Simulation summary

| crystal | theory | computed VBM–CBM gap [eV] | lab value |
|---|---|---|---|
| ceria (CeO2) | BEEF-vdW | 1.68 | band gap 3.2 eV (approximate value) |